Simulation summary

rhombohedral ordered In0.25Ga0.25Al0.5N (space group #166) (at 5 GPa) was studied in DD-RSH-CAM, where its calculated minimum direct band gap equals 4.465 eV.

AgBiOSe (space group P4/nmm) (-1.5% biaxial strain in the (110) plane) was studied in DFT-PBEsol, where its softest optical mode frequency at q = 0 (negative if unstable) equals 41.04 cm^-1.

Within PET-OMAD-S (machine-learned potential), LaCu$_2$GaGe (space group I4mm) is found to have an E$_f$ of -0.51 eV atom⁻¹.

Ga$_3$AlP$_2$Sb$_2$ (space group R3m) (constrained to the Ga$_3$AlAs$_2$Sb$_2$ lattice) was studied in DFT (r2SCAN), where its softest optical mode frequency at q = 0 (negative if unstable) equals 45.75 cm^-1.

MoPt$_2$Ni (space group P4/mmm) was studied in hybrid DFT (HSE06), where its D(E) averaged from about 0.2 eV below to about 0.2 eV above E$_F$ equals 0.467 states/eV per atom, its spin polarization near E$_F$ equals 81.59 %, its Hill-averaged shear modulus G$_H$ equals 106.0 GPa, its Young's modulus E in the Hill approximation equals 268.0 GPa, its elastic modulus C$_{11}$ equals 364.6 GPa and its elastic modulus C$_{12}$ equals 156.1 GPa.

WN (space group P6$_3$mc) was studied in DFT (r2SCAN), where its D(E) averaged from about 0.4 eV below to about 0.4 eV above E$_F$ equals 0.358 states/eV per atom.

Within hybrid DFT (HSE06), PtNiCuAl$_3$ (space group P3m1) is found to have an elastic modulus C$_{33}$ of 315.4 GPa, an elastic modulus C$_{44}$ of 57.28 GPa, a Poisson's ratio (Voigt–Reuss–Hill average) of 0.322, a v$_L$ (polycrystal) of 5.474 km s⁻¹, a v$_t$ (polycrystal) of 2.804 km s⁻¹ and a Debye temperature (elastic) of 396.4 K.

Within PET-OMat-S (machine-learned potential), EuNiZnAl$_2$ (space group I4mm) is found to have an elastic modulus C$_{44}$ of 44.03 GPa, a Poisson's ratio (Voigt–Reuss–Hill average) of 0.307, a v$_L$ (polycrystal) of 4.422 km s⁻¹, a v$_t$ (polycrystal) of 2.333 km s⁻¹ and a Debye temperature (elastic) of 293.3 K.